Q: What does r2SCAN give for the N–vacancy complex (N_{S}–Va_{S}) in 2H-WS₂ [P6₃/mmc, hexagonal] (2H polytype, at the measured lattice, charge -1)?
A: The Bader effective charge of an individual W atom at a distance of 3.4 Å from the defect center is 1.15 e, the Bader effective charge of an individual W atom at a distance of 3.5 Å from the defect center is 1.50 e, the ⟨q_Bader⟩ over 4 S atoms at 4.1 Å from the defect centre is -0.71 e, the Bader effective charge of an individual S atom at a distance of 4.6 Å from the defect center is -0.72 e and the Bader effective charge of an individual S atom at a distance of 4.7 Å from the defect center is -0.71 e.

Task: estimate the r2SCAN result for W hopping between interstitial positions in CoSi₂ [Fm3̄m, cubic].
Answer: Bader charge of W in the lowest-energy configuration 0.33 e, magnetic moment of the tungsten atom in the minimum-energy configuration 0.0 μB, defect-induced volume change upon relaxation, lowest-energy state 14.1 Å^3, nearest tungsten-silicon separation in the lowest-energy state 2.48 Å and nearest tungsten-cobalt separation in the lowest-energy state 2.64 Å

Task: estimate the r²SCAN on r²SCAN+rVV10 geometries result for a surface W atom (bonded to 10 W, and to C of the adsorbate; level with the adsorbate-free surface's top heavy atom; one of 3 alike) beside reacted tricarbonyl(2,3-dimethylbutadiene)ruthenium (split into C8H10O2Ru (on W) and CO (on W)) on bare W(110) slab (coverage 0.88 per nm²) (remark: other products may be lower).
Answer: Bader atomic charge q(W) in the electronic ground state 0.07 e, Bader charge on W in the core-hole state, including the charge of the hole -0.50 e and range of initial-state W 4f7/2 core-level shifts among like atoms (max − min) 0.27 eV

Q: What does r²SCAN on r²SCAN+rVV10 geometries give for a W atom (bonded to O and 4 Cl, and to O of the surface) of intact adsorbed WOCl4 on amorphous Al₂O₃ surface with OH at an areal density of 7.2 nm⁻² (coverage 0.90 per nm²) (remark: one small patch, and a learned potential made the glass; the surface is metastable, as it has a lower form; a bond of the surface opens; less sure, as electrons probably drifted into a level that the hole pulls down)?
A: The Bader charge on W in the core-hole state, including the charge of the hole is 2.37 e and the Bader electron gain ΔN of the adsorbate in response to core ionization (overestimates the transferred charge) is 0.22.

Q: What does r2SCAN give for a W atom (bonded to 2 O at 1.98 to 2.13 Å and 7 W at 2.70 to 3.27 Å; in the electrode's outer plane that the polarization points away from) in a stack of orthorhombic Hf0.5Zr0.5O2 between W(001) electrodes with 6.0 more O per nm² (remark: one small model of the interface; the stack has a lower, rebuilt form)?
A: The net atomic charge of W from Bader analysis of the ground state is 0.90 e.

Q: What does r2SCAN give for vacancy-mediated migration of W in TaN [P6̄m2, hexagonal] (on Ta's site, paired with a vacancy of Ta)?
A: The Bader charge of W in the lowest-energy configuration is 1.34 e, the magnetic moment of the tungsten atom in the minimum-energy configuration is 0.0 μB, the defect-induced volume change upon relaxation, lowest-energy state is -5.7 Å^3 and the nearest tungsten-nitrogen separation in the lowest-energy state is 2.13 Å.

Q: What does r²SCAN on r²SCAN+rVV10 geometries give for a W atom (in Cl4W; bonded to 4 Cl, and to Ni and Al of the surface) of reacted WCl6 (split into Cl4W (on Al and Ni) and 2 × Cl (on Al and Ni)) on clean NiAl(110) surface (coverage 1.08 per nm²) (remark: other products may be lower)?
A: The Bader atomic charge q(W) in the electronic ground state is 1.43 e, the Bader charge on W in the core-hole state, including the charge of the hole is 0.97 e and the Bader electron gain ΔN of the adsorbate in response to core ionization (overestimates the transferred charge) is 1.33.

Q: What does r2SCAN give for a W atom (bonded to 1 O at 1.91 Å and 10 W at 2.70 to 3.30 Å; in the electrode's outer plane) in a stack of sandwich of non-crystalline SiO₂ between tungsten (110) slabs enriched in oxygen by 1.8 atoms per nm² (remark: one small model of the interface; the stack has a lower, rebuilt form)?
A: The net atomic charge of W from Bader analysis of the ground state is 0.54 e.

Q: What does rev-vdW-DF2 give for isolated W atom on a suspended pristine 1H-TaS₂ monolayer (where it lands)?
A: The W Bader charge is 0.76 e, the site-projected moment of W (Hirshfeld scheme) is 0.00 μB, the total spin moment M_tot is 0 μB, the shortest W-S distance is 2.23 Å and the shortest W-Ta distance is 2.68 Å.

Q: What does r²SCAN on r²SCAN+rVV10 geometries give for a W atom (in C4O4W; bonded to 4 C, and to 3 Ir of the surface) of the adsorbed product of the step W(CO)5* → W(CO)4* + CO* (earlier: W(CO)6 dissociates at its bond to CO) on bare Ir(111) slab (coverage 0.98 per nm²) (remark: the product may have lower forms)?
A: The Bader atomic charge q(W) in the electronic ground state is 1.47 e, the Bader charge on W in the core-hole state, including the charge of the hole is 1.09 e and the Bader electron gain ΔN of the adsorbate in response to core ionization (overestimates the transferred charge) is 1.04.

Q: What does r²SCAN on r²SCAN+rVV10 geometries give for a W atom (bonded to 6 Cl) of intact adsorbed WCl6 on clean RuAl(110) surface (coverage 1.00 per nm²) (remark: at best metastable, as a reacted form is lower)?
A: The Bader atomic charge q(W) in the electronic ground state is 2.11 e, the Bader charge on W in the core-hole state, including the charge of the hole is 1.66 e and the Bader electron gain ΔN of the adsorbate in response to core ionization (overestimates the transferred charge) is 1.16.

Q: What does r²SCAN on r²SCAN+rVV10 geometries give for a W atom (in Cl2OW; bonded to O and 2 Cl, and to Si of the surface) of reacted WOCl4 (split into Cl2OW (on Si) and 2 × Cl (on Si)) on bare Si(100), with buckled dimers (p(2×2)) (coverage 0.85 per nm²) (remark: other products may be lower)?
A: The Bader atomic charge q(W) in the electronic ground state is 1.30 e.

Task: estimate the r2SCAN result for the N–O complex (N_{Se}–O_{Se}) in 2H-WSe₂ [P6₃/mmc, hexagonal] (2H polytype, at the measured lattice, charge -1).
Answer: ⟨q_Bader⟩ over 3 W atoms at 1.7 Å from the defect centre 1.46 e and ⟨q_Bader⟩ over 12 Se atoms at 3.6 Å from the defect centre -0.57 e

Task: estimate the r2SCAN result for W on Ta's site in amorphous Cu50Ta50 (mean over sites) (remark: a learned potential made the glass).
Answer: W Bader charge -0.38 e, volume assigned to tungsten by Bader partitioning of the charge density 18.5 Å^3, magnetic moment of W 0.0 μB and nearest-neighbor distance of W 2.53 Å

Task: estimate the r2SCAN result for Pd-site W in amorphous Pd₇₈Cu₆Si₁₆ (mean over sites) (remark: a learned potential made the glass).
Answer: W Bader charge 1.05 e, volume assigned to tungsten by Bader partitioning of the charge density 14.3 Å^3, magnetic moment of W 0.0 μB and nearest-neighbor distance of W 2.51 Å

Task: estimate the r2SCAN result for W hopping between interstitial positions in Ta₄N₃ [I4/mmm, tetragonal] (an ordered alloy).
Answer: Bader charge of W in the lowest-energy configuration -0.20 e, magnetic moment of the tungsten atom in the minimum-energy configuration 0.0 μB, defect-induced volume change upon relaxation, lowest-energy state 20.2 Å^3, nearest tungsten-nitrogen separation in the lowest-energy state 2.28 Å and nearest tungsten-tantalum separation in the lowest-energy state 2.38 Å

Q: What does r²SCAN+rVV10 give for W adatom on pristine freestanding monolayer h-BN (where it lands)?
A: The W Bader charge is 0.08 e, the site-projected moment of W (Hirshfeld scheme) is 5.57 μB, the total spin moment M_tot is 6 μB, the shortest W-N distance is 2.73 Å and the shortest W-B distance is 3.09 Å.

Task: estimate the r2SCAN result for a W atom (bonded to 2 O at 2.13 to 2.19 Å and 10 W at 2.64 to 3.25 Å; in the electrode's outer plane) in a stack of m-HfO₂(010) between two W(110) contacts (5.6 extra O/nm²) (remark: one small model of the interface).
Answer: net atomic charge of W from Bader analysis of the ground state 0.43 e

Task: estimate the r2SCAN result for a W-on-Zr substitution in ZrB₂ [P6/mmm, hexagonal].
Answer: net Bader charge of tungsten 0.97 e, local magnetic moment on W 0.0 μB, V_rel -6.1 Å^3, minimum W-B distance 2.52 Å and minimum W-Zr distance 3.15 Å

Q: What does r2SCAN give for a W-on-Al substitution in CuAl₂ [I4/mcm, tetragonal]?
A: The net Bader charge of tungsten is -0.98 e, the local magnetic moment on W is 0.0 μB, the V_rel is -2.3 Å^3, the minimum W-Al distance is 2.57 Å and the minimum W-Cu distance is 2.71 Å.

Q: What does r²SCAN on r²SCAN+rVV10 geometries give for a W atom (in F4W; bonded to 4 F, and to Ru of the surface) of the adsorbed product of the step WF5* → WF4* + F* (earlier: WF6 dissociates at its bond to F) on bare Ru(0001) slab (coverage 0.99 per nm²) (remark: the product may have lower forms)?
A: The Bader atomic charge q(W) in the electronic ground state is 2.32 e, the Bader charge on W in the core-hole state, including the charge of the hole is 1.94 e and the Bader electron gain ΔN of the adsorbate in response to core ionization (overestimates the transferred charge) is 1.24.

Task: estimate the r2SCAN result for an extra W atom in amorphous W2C (relaxed from the largest voids, mean over sites) (remark: a learned potential made the glass).
Answer: net atomic charge of W at its resting site from Bader analysis 0.84 e, volume of the Bader basin of W at its resting site 13.5 Å^3, magnetic moment of W at its equilibrium site 0.0 μB and nearest-neighbour distance from W at its equilibrium position 2.13 Å

Q: What does r2SCAN give for W replacing Sc at an intrinsic superlattice stacking fault with (111) fault plane in Al₃Sc [Pm3̄m, cubic] (with a shift of 1/3[-1-12])?
A: The QTAIM charge of W in the site adjacent to the fault plane is -2.86 e, the d_min(W–X) at the site nearest the fault plane, X = any neighboring atom is 2.751 Å, the net atomic charge of W from Bader analysis, far from the fault is -2.50 e, the W nearest-neighbour distance far from the fault plane is 2.831 Å and the defect relaxation volume away from the fault, in the bulk-like region is -11.2 Å^3.

Task: estimate the r²SCAN+rVV10 result for W adatom on free-standing single-layer 1T-PtSe₂ with a V_Pt monovacancy (where it lands from below) (remark: the atom pulls one of the sheet's from its place).
Answer: W Bader charge 1.31 e, site-projected moment of W (Hirshfeld scheme) 0.99 μB, total spin moment M_tot 2 μB, shortest W-Se distance 2.47 Å and shortest W-Pt distance 2.97 Å